r2SCAN gives an O atom (neighbours Ga at 1.87 Å (which has 4 O), Ga at 1.92 Å (4 O), In at 2.11 Å (5 O); 2.56 Å from the defect) at an O vacancy (charge +2; the missing O was bonded to 2 In and 2 Ga; nearest metals Ga at 2.2 Å, In at 2.3 Å, Ga at 2.3 Å, In at 2.7 Å and Zn at 3.0 Å) in a-InGaZnO4 (remark: such values missed their lab check; a learned potential made the glass; includes a lasting rearrangement of the glass) a ¹⁷O quadrupolar coupling constant C_Q of 6.55 MHz and an electric field gradient asymmetry parameter of 0.33.